DFT results

hydrogenated silicon nitride glass (SiN:H, H atomic fraction 20%) represented by Si₄₄N₆₂H₂₆, reaction Si-H + H2S → Si-SH + H2 of one molecule with one Si-H bond, H bound to 1 Si is displaced from Si with 2 H and 2 N ligands, at a single representative 1.48 Å bond
functional: PBE0-D3(BJ) on r2SCAN+rVV10 geometries
remark: not checked against measurements; the glass is a bond-switching model; other bonds change too
energy of the molecule beside the bond before it reacts (relative to the free gas and the empty glass): 0.56 eV

organosilica glass (SiCOH) with Si:CH3 = 3:1 (model composition Si₃₀C₁₀O₅₅H₃₀), reaction Si-O + H2 → Si-H + H-O of one molecule with one Si-O bond, breaking one 1.62 Å bond, chosen for its low saddle-point energy, between an attacked Si with 4 O ligands and a leaving O linking 2 Si at an angle of 122°
functional: r2SCAN on r2SCAN+rVV10 geometries
remark: not checked against measurements; the glass is a bond-switching model
energy of the molecule beside the bond before it reacts (relative to the free gas and the empty glass): -0.03 eV